Calculated properties

[r²SCAN+rVV10] YNiIn2 (Cmcm): width of the spectral range with hyperbolic behavior = 0.00 eV, C* value in CIELAB colour space = 6, perceptual lightness L* = 76.8, red–green coordinate a* = -1, color coordinate b* = 6, lowest principal plasma energy = 3.21 eV
[DFT-r2SCAN] SrScPt (P4/nmm): width of the spectral range with hyperbolic behavior = 0.00 eV, C* value in CIELAB colour space = 17, perceptual lightness L* = 76, red–green coordinate a* = 6, color coordinate b* = 16, lowest principal plasma energy = 1.70 eV
[DFT-r2SCAN] tetragonal In2BiSb (I-42d, No. 122): width of the spectral range with hyperbolic behavior = 0.00 eV, C* value in CIELAB colour space = 3, perceptual lightness L* = 68, red–green coordinate a* = 3, color coordinate b* = 2, solar absorptance of a flat surface = 57 %
[DFT-r2SCAN] tetragonal Ru4Al3B2 (P4/mmm, No. 123): width of the spectral range with hyperbolic behavior = 0.00 eV, C* value in CIELAB colour space = 2, perceptual lightness L* = 71.3, red–green coordinate a* = 1, color coordinate b* = 1, lowest principal plasma energy = 2.83 eV
[DFT-r2SCAN] tetragonal Sc4IrIn3 (P4/mmm, No. 123): width of the spectral range with hyperbolic behavior = 0.00 eV, C* value in CIELAB colour space = 3, perceptual lightness L* = 75, red–green coordinate a* = -2, color coordinate b* = 3, lowest principal plasma energy = 2.72 eV
[DFT-r2SCAN] L12 Fe3Ga: width of the spectral range with hyperbolic behavior = 0.00 eV, C* value in CIELAB colour space = 8, perceptual lightness L* = 85, red–green coordinate a* = 2, color coordinate b* = 8, lowest principal plasma energy = 3.69 eV
[DFT-r2SCAN] TaNb3In2C2 (P3m1): width of the spectral range with hyperbolic behavior = 0.00 eV, C* value in CIELAB colour space = 5, perceptual lightness L* = 73.8, red–green coordinate a* = 2, color coordinate b* = -4, lowest principal plasma energy = 3.10 eV
[DFT-r2SCAN] W5Si3 (I4/mcm): width of the spectral range with hyperbolic behavior = 0.00 eV, C* value in CIELAB colour space = 5, perceptual lightness L* = 77.4, red–green coordinate a* = 4, color coordinate b* = 2, lowest principal plasma energy = 3.51 eV